Calculated properties

Calculations on CsPbI2Br (Pmmm) with PBEsol+D3(BJ) yield a formation energy of -1.38 eV per atom.

With HISS, we obtain for Ca2NiN2 (C2/m) (+0.5% [010] uniaxial strain) (remark: doubtful) a calculated smallest direct gap of 0.889 eV.